Simulation summary

Calculations on Rb₂InCuCl₆ in Fm3̄m, #225 (under biaxial strain of +2.4% in the (001) plane, other dimensions fixed) with r2SCAN yield an energy relative to the unstrained structure of 4.686 meV per atom and an average in-plane normal stress (+ tensile, − compressive) of 1.084 GPa. With PBEsol, we obtain for Zr₂Co₂In in P4/mbm, #127 ([100] axis strained uniaxially by -3%) an energy relative to the unstrained structure of 6.187 meV per atom and a σ (uniaxial, tension positive) of -3.997 GPa. Calculations on LaLuY2O6 in Pm (-1% uniaxial strain along [010]) with PBEsol yield an energy relative to the unstrained structure of 0.322 meV per atom and a σ (uniaxial, tension positive) of -0.742 GPa. With PBE+D3(BJ), we obtain for ordered In₀.₇₅Ga₀.₂₅Te₀.₅Se₀.₅ in P3m1, #156 ([11̄00] axis strained uniaxially by +0.5%) an energy relative to the unstrained structure of 0.079 meV per atom and a σ (uniaxial, tension positive) of 0.273 GPa. With rigid-ion Morse (force field), we obtain for brookite TiO₂ in Pbca, #61 ((010)-plane biaxial strain: -0.8%) an energy relative to the unstrained structure of 1.626 meV per atom and an average in-plane normal stress (+ tensile, − compressive) of -2.979 GPa. With PET-OMAD-S+D3(BJ) (machine-learned potential), we obtain for Mg6ZnO7 in R-3m (+1% biaxial strain in the (11-20) plane, other dimensions held) an energy relative to the unstrained structure of 2.486 meV per atom and an average in-plane normal stress (+ tensile, − compressive) of 4.266 GPa. With PET-OMat-S (machine-learned potential), we obtain for ordered ZnSn₀.₅Ge₀.₅N₂ in Pc, #7 ((010)-plane biaxial strain: -1.5%) an energy relative to the unstrained structure of 5.153 meV per atom and an average in-plane normal stress (+ tensile, − compressive) of -4.289 GPa. With EAM (force field), we obtain for Fe₉PtPd₂ in P4/mmm, #123 ((001)-plane biaxial strain: +0.5%) an energy relative to the unstrained structure of 0.120 meV per atom and an average in-plane normal stress (+ tensile, − compressive) of 0.288 GPa. Calculations on GeBi₂Sb₂Te₇ in P3̄m1, #164 ((0001)-plane biaxial strain: -2.4%) with rev-vdW-DF2 yield an energy relative to the unstrained structure of 8.798 meV per atom and an average in-plane normal stress (+ tensile, − compressive) of -1.774 GPa. With PET-OMat-S (machine-learned potential), we obtain for Cu₆Zn in R3̄m, #166 ((0001)-plane biaxial strain: +1.5%) an energy relative to the unstrained structure of 3.654 meV per atom and an average in-plane normal stress (+ tensile, − compressive) of 3.107 GPa. Calculations on CuBiO₂ in Immm, #71 (under biaxial strain of -2.25% in the (010) plane, other dimensions fixed) with vdW-DF-C09 yield an energy relative to the unstrained structure of 11.69 meV per atom and an average in-plane normal stress (+ tensile, − compressive) of -5.332 GPa. With PBE, we obtain for Fe₃Ni₂ in P4/mmm, #123 (under biaxial strain of +1.5% in the (100) plane, other dimensions fixed) (remark: doubtful) an energy relative to the unstrained structure of 6.367 meV per atom.